{"compound": "Eu3Pd2P4", "space_group": "C2/m", "method": "r2SCAN", "resistivity times mean free path along worst axis [×10⁻¹⁶ Ω m²]": 64.7, "spin polarisation of current [%]": -46}